Simulation summary

crystal	space group	case	theory	remark	result
aluminum nitride	-	thin film exposing the (112̄0) face, roughly 11 angstroms thick	HSE06@PBE	-	calculated smallest direct gap 4.204 eV
W₂GeSi₃ (110)	P4mm	d_slab = 4.6 Å	r²SCAN	-	work function 4.7 eV
α-TiPt (100)	-	d_slab = 11.4 Å	PET-OMAD-S (machine-learned potential)	-	surface energy 2.0 J/m²
PtIn₂ intermetallic	Fm3̄m	(111) surface plane, d_slab = 7.5 Å	PBE	doubtful: the k-mesh, or the interpolation on it, may be too coarse	density of states within about 0.2 eV of the Fermi level 0.519 states/eV per atom